Computed values

HSE06 predicts that Sc on Ga's site next to a vacancy of N in wurtzite GaN (P63mc) (charge +2, spin 1/2, about Cs symmetry, nucleus: Ga with 4 N at 1.92 to 2.00 Å, 6.04 Å from the atom with the most spin, mean of 2 alike) (remark: rough, as it's sensitive to the k-mesh; the isotropic part lacks core polarization) has a principal value of A(⁶⁹Ga) closest to zero of 11.7 MHz, a ⁶⁹Ga A-tensor eigenvalue of intermediate magnitude of 11.8 MHz and a largest-magnitude principal value of the ⁶⁹Ga hyperfine tensor of 16.0 MHz.